DFT results

| crystal | case | theory | remark | ¹¹⁵In quadrupole coupling C_Q (eQV_zz/h) [MHz] |
|---|---|---|---|---|
| amorphous InGaZnO4 | In atom (bonded to 5 O; 2.64 Å from the defect) at an O vacancy (charge 0; the missing O was bonded to 3 In and 1 Zn; nearest metals In at 1.7 Å, Zn at 1.7 Å, In at 2.3 Å, In at 2.6 Å and Ga at 3.6 Å) | LAK on r²SCAN geometries | such values missed their lab check, which had only other elements; a learned potential made the glass | 280 |